First-principles data

- Ru in P63/mmc, neutral Ru vacancy: r²SCAN (remark: not checked against measurements) formation energy 2.82 eV
- adsorbed NH2NH on Mo(110) with preadsorbed O at 8.0 atoms/nm², lateral cell area: 1.12 nm²: optB88-vdW//rev-vdW-DF2 (remark: the same calculation in rev-vdW-DF2 missed its lab check on clean surfaces) formation energy (against NH3(g) and H2(g)) -0.14 eV, change in adsorption energy from the clean surface (positive if weaker) 0.26 eV